Simulation summary

Within DFT (PBEsol), the (11-20) surface of MgYPt4Al2 (R-3m) (4.3 Å film) is found to have a work function of 4.3 eV. A slab cut parallel to the (110) plane of Cl3FrTl (slab thickness of about 8 Å) was studied in DFT (r2SCAN), where its electron affinity equals 4.4 eV.